Rb2ScInI4Br2 in P-1
functional: r2SCAN
remark: doubtful
reciprocal of the direction-averaged inverse hole effective mass: 0.816 mₑ

monoclinic BaSiS3 in C2/m
functional: MS-PBEl
reciprocal of the direction-averaged inverse hole effective mass: 1.566 mₑ

monoclinic W2TiS5Te in Cm
functional: HSE06+D3(BJ)
remark: doubtful
reciprocal of the direction-averaged inverse hole effective mass: 1.298 mₑ

orthorhombic Na2MgBrClI2 in Immm
functional: PBEsol
remark: doubtful
reciprocal of the direction-averaged inverse hole effective mass: 0.961 mₑ

rhombohedral MgAl2Te4 in R-3m
functional: r²SCAN+D3(BJ)
reciprocal of the direction-averaged inverse hole effective mass: 1.432 mₑ

trigonal BaTiP2O8 in P-3m1
functional: LDA+U
remark: doubtful
reciprocal of the direction-averaged inverse hole effective mass: 2.486 mₑ

CsK3Au2Sb2 in Pm
functional: PBEsol
remark: doubtful
reciprocal of the direction-averaged inverse hole effective mass: 1.839 mₑ

ScSb3Se4S2 in Pm
functional: r²SCAN+D3(BJ)
reciprocal of the direction-averaged inverse hole effective mass: 0.308 mₑ
ω_max(Γ) of the simulation cell: 287.8 1/cm

tetragonal Ba2Sr4ZrO8 in I4/mmm
functional: PBEsol
reciprocal of the direction-averaged inverse hole effective mass: 0.827 mₑ
G_VRH: 50.01 GPa
VRH Young's modulus: 126.1 GPa
ω_max(Γ) of the simulation cell: 557.1 1/cm
excess enthalpy over a mechanical mixture of Fm-3m Sr6ZrO8 and Fm-3m Ba6ZrO8: 32.12 meV/atom
ν_VRH: 0.261

Hg2At3Br in Cm
functional: rVV10
reciprocal of the direction-averaged inverse hole effective mass: 1.019 mₑ
G_VRH: 5.05 GPa
VRH Young's modulus: 13.52 GPa
ω_max(Γ) of the simulation cell: 179.3 1/cm
excess enthalpy over a mechanical mixture of Cmc21 HgAt2 and Cmc21 HgBr2: 3.463 meV/atom
ν_VRH: 0.339

monoclinic Cd5HgSe2Te4 in C2
functional: r2SCAN
reciprocal of the direction-averaged inverse hole effective mass: 0.179 mₑ
ω_max(Γ) of the simulation cell: 169.2 1/cm
excess enthalpy over a mechanical mixture of I-4m2 Hg3SeTe2 and I-4m2 Cd3SeTe2: 5.503 meV/atom

ZrRhP in F-43m
functional: LDA (VWN)
reciprocal of the direction-averaged inverse hole effective mass: 0.382 mₑ

tetragonal CaCuN in P4_2/mmc
functional: TASK
remark: doubtful
reciprocal of the direction-averaged inverse hole effective mass: 1.542 mₑ

monoclinic KSnBrI2 in P2_1/m
functional: LDA
reciprocal of the direction-averaged inverse hole effective mass: 0.703 mₑ

SrScInSnO6 in R3
functional: r2SCAN
remark: doubtful
reciprocal of the direction-averaged inverse hole effective mass: 2.556 mₑ

trigonal Ca2In2S5 in P-3m1
functional: r²SCAN+D3(BJ)-ATM
reciprocal of the direction-averaged inverse hole effective mass: 0.746 mₑ